Computed values

- tetragonal Rh5ScY4 (space group P4/mmm, tetragonal): r²SCAN Sc–Rh nearest-neighbor distance 2.83 Å, Y–Rh nearest-neighbor distance 2.94 Å
- triclinic C7H10CoN2O11 (space group P-1, triclinic): r2SCAN+U+rVV10 H–O nearest-neighbor distance 0.97 Å, H–C nearest-neighbor distance 1.08 Å, N–O nearest-neighbor distance 1.22 Å, C–O nearest-neighbor distance 1.26 Å, smallest carbon–carbon separation d_min 1.37 Å, Co–O nearest-neighbor distance 2.03 Å
- trigonal Bi2Pb5Se2S6 (space group P-3m1, trigonal): r2SCAN+rVV10 Bi–Se nearest-neighbor distance 2.85 Å, Pb–S nearest-neighbor distance 2.96 Å
- triclinic C10H8CdClN3S (space group P-1, triclinic): r2SCAN+rVV10 Cd–Cl nearest-neighbor distance 2.56 Å
- monoclinic ScAg2YS4 (space group P2/m, monoclinic): r²SCAN Sc–S nearest-neighbor distance 2.61 Å, Y–S nearest-neighbor distance 2.72 Å, Ag–S nearest-neighbor distance 2.73 Å
- cubic PuTlO3 (space group Fd-3m, cubic): r2SCAN+U Pu–O nearest-neighbor distance 2.14 Å, Tl–O nearest-neighbor distance 2.85 Å
- triclinic C12H20ClN5 (space group P-1, triclinic): r2SCAN+rVV10 C–H nearest-neighbor distance 1.09 Å, C–N nearest-neighbor distance 1.31 Å, C–Cl nearest-neighbor distance 1.76 Å
- tetragonal In4RhMg (space group I4/mcm, tetragonal): r²SCAN Mg–Rh nearest-neighbor distance 2.72 Å, Rh–In nearest-neighbor distance 2.85 Å
- orthorhombic PuHgCs2Cl6 (space group Pmmn, orthorhombic): r2SCAN+rVV10 Pu–Cl nearest-neighbor distance 2.59 Å, Hg–Cl nearest-neighbor distance 3.28 Å, Cs–Cl nearest-neighbor distance 3.51 Å
- BeAm2Si2O7 (space group P-421m): r²SCAN Si–O nearest-neighbor distance 1.61 Å, Be–O nearest-neighbor distance 1.67 Å, Am–O nearest-neighbor distance 2.46 Å
- triclinic C18H15Cl2N3O2 (space group P-1, triclinic): r2SCAN+rVV10 H–O nearest-neighbor distance 0.99 Å, C–H nearest-neighbor distance 1.08 Å, C–O nearest-neighbor distance 1.23 Å, C–N nearest-neighbor distance 1.29 Å, smallest carbon–carbon separation d_min 1.38 Å, C–Cl nearest-neighbor distance 1.73 Å
- orthorhombic HfAgBa2Se5 (space group Cmc21, orthorhombic): r2SCAN+rVV10 Ag–Se nearest-neighbor distance 2.50 Å, Hf–Se nearest-neighbor distance 2.60 Å, Ba–Se nearest-neighbor distance 3.17 Å